When BCAO [R-3, #148] (T/K = 300) is calculated with r2SCAN+U, the median group velocity of heat-carrying phonons along the direction of highest thermal conductivity is 2.0 km/s and the median phonon lifetime (heat-carrying modes, κ_max direction) is 5.6 ps.
When Cd2GeP4 [Pnma] (at 600 K) is calculated with r2SCAN meta-GGA, the median vg of heat-carrying phonons along the direction of lowest κ is 1.6 km/s and the median relaxation time of heat-carrying phonons along the lowest-κ direction is 28 ps.